Compound	Case	Theory	Remark	ΔΦB for electrons (P away from electrode − P toward electrode) [eV]	Effective screening length [Å]
short-circuited TaN(111)/Al0.86Sc0.14N(0001)/TaN(111) capacitor with a wurtzite film and N-terminated electrodes	tFE = 8 cation layers, ordered alloy (minority-cation zigzag chains), B1-TaN strained to match the FE, single domain, abrupt electrode/FE interfaces	r2SCAN+rVV10	this method missed its lab check; an electrode reconstructed; includes any change in the interface's bonding	0.05	0.002